Simulation summary

the reaction CH3CH(CH3)OH* → CH3CH(CH2)OH* + H* on Ir(111) precovered with 2.9 CH2CHCH2 per nm², 1.03 nm² cell by RPBE//rev-vdW-DF2 (remark: the layer rearranges into a higher form than its reference, and a lower one may exist; any barrier to entering the layer is left out) -> saddle-point energy with respect to the gaseous reactant 2.08 eV
Ge(111), with one Cl on each top Ge atom, after adsorbing 3.2 Cl per nm², removal of one surface atom as GeCl4(g), 1.25 nm² cell by rev-vdW-DF2//r2SCAN+rVV10 (remark: not checked against measurements; a rebuilt layer, which a real surface needn't reach; an upper bound) -> removal energy of the most easily removed site found, with surface species providing any ligands 1.01 eV
hexagonal boron nitride, substitutional Al impurity at the B site paired with a substitutional Be impurity at the B site (Al(B)–Be(B)), at the measured lattice, charge 0, spin 1/2, about C1 symmetry, nucleus: N with 1 B at 1.41 Å, 1 Be at 1.59 Å and 1 Al at 1.79 Å, with the most spin by HSE06 -> ¹⁴N isotropic hyperfine coupling constant 20.3 MHz, nitrogen-14 anisotropic hyperfine parameter (A∥ − a)/2 35.1 MHz, quadrupolar coupling constant C_Q for nitrogen-14 5.28 MHz, electric field gradient asymmetry parameter 0.23, Voronoi spin population of the atom 0.705 electrons, s-orbital spin population in the atom's PAW sphere 0.016 electrons
dissociation of gaseous NbF5(OH2) into NbF5 and H2O by CCSD(T)//ωB97X-D3(BJ) (remark: not checked against measurements) -> BDE at 0 K 0.82 eV